First-principles data

At the Tersoff (force field) level, wurtzite ZnO (+3% biaxial strain in the (0001) plane, other dimensions held) shows an E_strain of 20.48 meV per atom and a ⟨σ∥⟩ (tension positive) of 8.737 GPa. At the Tersoff (force field) level, SiGe7 in Pmm2, #25 (+1% biaxial strain in the (001) plane) shows an E_strain of 2.430 meV per atom and a ⟨σ∥⟩ (tension positive) of 1.722 GPa. At the GFN1-xTB (tight binding) level, SnSi7 in P-43m, #215 (+1% uniaxial strain along [110]) shows an E_strain of 0.735 meV per atom and an axial stress under uniaxial loading (tensile positive) of 1.038 GPa. According to PET-OMat-S (machine-learned potential), ScInAl2N4 in P2/m, #10 (-2% biaxial strain in the (001) plane) has an E_strain of 13.39 meV per atom and a ⟨σ∥⟩ (tension positive) of -10.83 GPa.